First-principles data

| formula | case | theory | remark | N 1s binding energy (referenced to the vacuum level of the adsorbate-free surface, calibrated to one measured line) [eV] | N 1s binding energy shift relative to the substrate peak [eV] |
|---|---|---|---|---|---|
| β-Si3N4(0001) termination carrying 6.0 NH2 + 6.0 NH per nm² | surface N atom (bonded to 2 H and Si, and to In of the adsorbate; donating an H bond to N; level with the adsorbate-free surface's top heavy atom; one of 2 alike) beside the adsorbed product of the step N-InMe2* + NH3 → N-InMe(NH2)* + CH4 (earlier: InMe3 binds at N-H and loses Me as CH4), θ = 0.67 nm⁻² | HSE06 ΔSCF on r2SCAN+rVV10 geometries | its lab check passed, but had no case like this; the product may have lower forms | 402.75 | 2.31 |